Simulation summary

Be2SSe (I-42d) was studied in DFT-r2SCAN, where its wavenumber of the lowest-lying optical phonon at the Brillouin zone centre (negative if imaginary) equals 166.2 cm^-1, its average lattice thermal conductivity at room temperature equals 55.87 W m-1 K-1, its 300 K lattice thermal conductivity (LTC) transverse to the c axis equals 54.35 W m-1 K-1, its lattice thermal conductivity in the c direction at room temperature equals 58.89 W m-1 K-1 and its orientation-averaged phonon thermal conductivity at room temperature for isotopically pure material equals 66.96 W m-1 K-1.
Within DFT-PBEsol, Ta3AlC2 MAX phase (under 8 GPa) is found to have a wavenumber of the lowest-lying optical phonon at the Brillouin zone centre (negative if imaginary) of 52.88 cm^-1.
cubic VCr2 (Fd-3m) was studied in HISS, where its wavenumber of the lowest-lying optical phonon at the Brillouin zone centre (negative if imaginary) equals 205.6 cm^-1.
Within MACE-MPA-0 (machine-learned potential), scheelite-type CaMoO4 (I4_1/a) ((110)-plane biaxial strain: -0.5%) is found to have a wavenumber of the lowest-lying optical phonon at the Brillouin zone centre (negative if imaginary) of 105.6 cm^-1.
Within DFT (LDA), cubic Hf4N (Pm-3m) is found to have a wavenumber of the lowest-lying optical phonon at the Brillouin zone centre (negative if imaginary) of 123.6 cm^-1.
cubic TiCuAl2 (Fm-3m) was studied in DFT-PBEsol, where its wavenumber of the lowest-lying optical phonon at the Brillouin zone centre (negative if imaginary) equals 158.5 cm^-1.
Within DFT-PBEsol, ZrZnIn2 (P4/mmm) is found to have a wavenumber of the lowest-lying optical phonon at the Brillouin zone centre (negative if imaginary) of 108.4 cm^-1.
Within DFT-r2SCAN, monoclinic GaTaO4 (C2/m) is found to have a wavenumber of the lowest-lying optical phonon at the Brillouin zone centre (negative if imaginary) of 88.01 cm^-1, an average lattice thermal conductivity at room temperature of 8.873 W m-1 K-1 and an orientation-averaged phonon thermal conductivity at room temperature for isotopically pure material of 8.884 W m-1 K-1.
tetragonal MgBe2ZnS4 (P-42m) was studied in DFT-PBEsol, where its wavenumber of the lowest-lying optical phonon at the Brillouin zone centre (negative if imaginary) equals 111.7 cm^-1.
Within DFT-r2SCAN, rhombohedral AuFeO2 (R-3m) is found to have a wavenumber of the lowest-lying optical phonon at the Brillouin zone centre (negative if imaginary) of 105.8 cm^-1.
Within GFN1-xTB (tight binding), orthorhombic Si3Ge5 (Amm2) is found to have a wavenumber of the lowest-lying optical phonon at the Brillouin zone centre (negative if imaginary) of 56.93 cm^-1.
Within DFT-HSE06, tetragonal Ti2AuZn (I4/mmm) is found to have a wavenumber of the lowest-lying optical phonon at the Brillouin zone centre (negative if imaginary) of 132.3 cm^-1.